Calculated properties

According to DFT (PBEsol), Ni4Pt2Co (R3m) has an atomic volume of 12.1 Å³ per atom.
At the r2SCAN meta-GGA level, LaPt4CuGa2 (R-3m) shows an atomic volume of 17.4 Å³ per atom.
According to BEEF-vdW, Ni8B3C (P422) has an atomic volume of 8.8 Å³ per atom.
At the r2SCAN meta-GGA level, Pd3Co2 (R-3m) shows an atomic volume of 13.5 Å³ per atom.
According to SOGGA, AgCuIn2Te4 (I-42m) has an atomic volume of 30.8 Å³ per atom.
According to DFT-LDA, SnZrS4 (C2/c) has an atomic volume of 21.6 Å³ per atom.
At the r2SCAN meta-GGA level, Zr3C2N (C2/m) shows an atomic volume of 12.8 Å³ per atom.
At the DFT (PBEsol) level, In10ReMnLa2 (I4/mmm) shows an atomic volume of 24.1 Å³ per atom.